First-principles data

Task: estimate the r²SCAN result for Ge_Ga-N_O in beta-gallium oxide (C2/m) (in its lowest form at each charge) (remark: not checked against measurements).
Answer: V_rel (q = +1, E_F = VBM) 0.8 Å^3 and relaxation volume in charge state +1 with the Fermi level at the conduction band minimum 8.0 Å^3

Task: estimate the r²SCAN result for the point defect Nb_Mg in MgO₂Zn (Pmc2₁) (an ordered alloy).
Answer: d_min(Nb–O), q = +2 1.92 Å, distance of the Nb atom from the lattice site, charge +2 0.19 Å, d_min(Nb–O), q = +1 1.93 Å and distance of the Nb atom from the lattice site, charge +1 0.27 Å